Computed values

According to r²SCAN+rVV10, TaSe2S [Cmcm] has a small-sphere absorption in water over the 400–700 nm range of 11 μm²/μm³ and a small-sphere absorption in water over the 700–1350 nm range of 9.8 μm²/μm³.
At the r²SCAN level, CaNi5In [R-3m] shows a C11 of 200 GPa, a C12 of 104 GPa, a C13 of 76.1 GPa, a C33 of 238 GPa, a C44 of 53.5 GPa and a C14 of -5.0 GPa.
According to r²SCAN, orthorhombic MgHf2Zr2 [Cmcm] has a net magnetic moment μ of 0.12 μ_B/atom.
According to r²SCAN, orthorhombic YAgAl2 [Cmcm] has a worst-axis ρ0λ of 24.3 ×10⁻¹⁶ Ω m².